First-principles data

Na2Co(SeO4)2·2H2O [P-1]; r²SCAN+U; stiffness matrix element C$_{11}$: 102 GPa; stiffness matrix element C$_{12}$: 33.3 GPa; stiffness matrix element C$_{13}$: 24.5 GPa; stiffness matrix element C$_{22}$: 83.3 GPa; stiffness matrix element C$_{23}$: 30.2 GPa; stiffness matrix element C$_{33}$: 82.2 GPa
Sr2Rh2Sb [C2/c]; r²SCAN; stiffness matrix element C$_{46}$: 6.2 GPa
Sr2CuAg2 [C2/m]; r²SCAN; stiffness matrix element C$_{11}$: 53.0 GPa; stiffness matrix element C$_{12}$: 28.3 GPa; stiffness matrix element C$_{13}$: 20.9 GPa; stiffness matrix element C$_{22}$: 61.0 GPa; stiffness matrix element C$_{23}$: 29.8 GPa; stiffness matrix element C$_{33}$: 54.0 GPa
Lu$_2$Ge$_2$O$_7$ [C2/m, monoclinic]; r²SCAN; stiffness matrix element C$_{44}$: 69.0 GPa; stiffness matrix element C$_{55}$: 71.8 GPa; stiffness matrix element C$_{66}$: 52.9 GPa; stiffness matrix element C$_{15}$: -10.7 GPa; stiffness matrix element C$_{25}$: 36.0 GPa; stiffness matrix element C$_{35}$: 13.2 GPa
calcium scandium vanadium oxide (CaSc$_2$VO$_6$) [P1, triclinic]; r²SCAN+U; stiffness matrix element C$_{24}$: -12.4 GPa; stiffness matrix element C$_{25}$: 13.1 GPa; stiffness matrix element C$_{26}$: -5.2 GPa; stiffness matrix element C$_{34}$: -4.1 GPa; stiffness matrix element C$_{35}$: -1.6 GPa; stiffness matrix element C$_{36}$: -1.6 GPa
sodium strontium iron fluoride (NaSrFeF$_6$) [P2$_1$2$_1$2$_1$, orthorhombic]; r²SCAN+U; stiffness matrix element C$_{44}$: 18.5 GPa; stiffness matrix element C$_{55}$: 25.0 GPa; stiffness matrix element C$_{66}$: 16.5 GPa
SnSe2 [R-3m]; r²SCAN+rVV10; stiffness matrix element C$_{11}$: 111 GPa; stiffness matrix element C$_{12}$: 27.6 GPa; stiffness matrix element C$_{13}$: 11.0 GPa; stiffness matrix element C$_{33}$: 26.3 GPa; stiffness matrix element C$_{44}$: 7.1 GPa; stiffness matrix element C$_{14}$: -3.0 GPa
strontium tin nitride (Sr$_3$SnN) [Pm$\bar{3}$m, cubic]; r²SCAN+rVV10; stiffness matrix element C$_{11}$: 79.4 GPa; stiffness matrix element C$_{12}$: 30.9 GPa; stiffness matrix element C$_{44}$: 34.3 GPa